thermal ALD of iridium on (100)-oriented iridium by sequential exposure to (C5H5)Ir(cod) and CH3OH, doses: 10 Pa for 2 s then 100 Pa for 10 s, with 5 s purges, cod: 1,5-cyclooctadiene by a mean-field microkinetic model on r2SCAN+rVV10//rev-vdW-DF2 (worse than guessing on published processes) (remark: this model missed its lab check; the model has no sink for the precursor's carbon, so any that stays limits growth; no growth of Ir, with solid C favoured; that may be false, as this functional puts deposition too far uphill) → net per-cycle Ir growth at 100 °C 0.00 atoms/nm², net per-cycle Ir growth at 200 °C 0.00 atoms/nm², net per-cycle Ir growth at 300 °C 0.00 atoms/nm², net per-cycle Ir growth at 400 °C 0.00 atoms/nm²